[r²SCAN with HSE06 band edges] wurtzite InN (P63mc), Ce_In, assuming phase equilibrium with the bulk decomposition products (remark: further charges may be stable; Its formation energy is below zero at every Fermi level, so either the crystal takes up this defect in bulk, or a competing phase that would limit it isn't listed): ΔEf(q = +1) with the Fermi energy at the VBM = -0.79 eV, ΔEf(q = 0) with the Fermi energy at the VBM = -0.12 eV
[r²SCAN+rVV10 with HSE06 band edges] InBr3 (R-3), Zr_In: number of unpaired electrons per defect of charge +1 = 0.00, number of unpaired electrons per defect of charge 0 = 1
[r²SCAN with HSE06 band edges] CaTe2O5 (P21/c), Cl_O, crystallographic site 4e, x/a = 0.48, y/b = 0.61, z/c = 0.09: number of unpaired electrons per defect of charge +1 = 0.00, number of unpaired electrons per defect of charge 0 = 1, number of unpaired electrons per defect of charge -1 = 0.00
[r²SCAN with HSE06 band edges] NaZnPO4 (P21/c), Na_i (remark: further charges may be stable): ZPL position for hole capture by a center of charge 0 = 5.09 eV, reorganisation energy λ for hole capture by a centre of charge 0 = 2.14 eV, avg. phonon energy (h⁺ capture at q = 0) = 51 meV, lower bound to the Huang-Rhys S factor for hole capture at a centre in charge state 0 = 41.9, classical nonradiative hole-trapping barrier (defect charge 0 before capture) = 1.01 eV, emission peak energy for radiative hole capture in charge state 0 = 2.95 eV
[r²SCAN] Mo5Al22 (Fdd2), (100) surface plane, MoAl2 (out of MoAl5) termination above Al (out of MoAl2), Al (out of MoAl5), half a plane of Al, Al, Mo (out of MoAl), Al, Al (out of MoAl), half a plane of Al, MoAl4 (out of MoAl5), MoAl (out of MoAl2), 3 Al (out of MoAl5) and 2 Al: outward relaxation of surface Al atoms relative to the slab center = -0.08 Å, outward relaxation of surface Mo atoms relative to the slab center = -0.19 Å
[r²SCAN] Tb3Mn3Ga2Si (P-62m), (0001) surface plane, Mn3Ga2 termination above Tb3Si: work function Φ = 4.01 eV
[r²SCAN+rVV10 with HSE06 band edges] orthorhombic SiS2 (Ibam), B_Si, growth conditions most conducive to defect formation (remark: further charges may be stable): formation energy with the Fermi level at midgap = 0.71 eV
[r²SCAN] PtSbS (P213), (210) surface plane, S termination above S and 2 Pt: surface energy σ = 0.64 J m⁻²
[r²SCAN] full-Heusler Co2MnGa, dilute Sr impurity (remark: it replaces Mn; with a chemical potential of -0.34 eV for the replaced atom): solution energy relative to the elemental solute = 4.72 eV
[r²SCAN with HSE06 band edges] LiCuO (I4/mmm), Cu_Li: trap level Et − Ev (0/+) = 0.02 eV, donor ionization energy (0/+) = 2.28 eV, acceptor ionization energy (-/0) = 2.28 eV, trap depth Ec − Et (-/0) = 0.01 eV
[r²SCAN] Sr14Al8Ge3 (R-3), (10-11) surface, ending in SrAl (out of Sr3Al2) over Al, from the bulk band edges: electron affinity = 2.72 eV
[HSE] La3Cu3Sb4 (I-43d), Zr_La: trap level Et − Ev (0/+) = 0.54 eV, donor ionization energy (0/+) = 0.00 eV
[r²SCAN] Nb5Se4 (I4/m), dilute Cu impurity (remark: it replaces Se; with a chemical potential of -1.76 eV for the replaced atom): solution energy relative to the elemental solute = 1.05 eV
[HSE] monoclinic HfO2 (P21/c), Sr_Hf–F_O pair (remark: the host may rearrange around F_O–Sr_Hf(+2); a lower state of F_O–Sr_Hf(+2) may be missing; the host may rearrange around F_O–Sr_Hf(+1)): trap level Et − Ev (+/2+) = 0.35 eV, trap depth Ec − Et (+/2+) = 5.33 eV
[r²SCAN+rVV10 with HSE06 band edges] hexagonal antiperovskite Ba3SbN (P63/mmc), C_N: acceptor ionization energy (-/0) = 0.85 eV, trap depth Ec − Et (-/0) = 0.58 eV
[r²SCAN with HSE06 band edges] defect chalcopyrite ZnAl2Se4, N_Se: emission FWHM at room temperature for electron capture in charge state 0 = 0.43 eV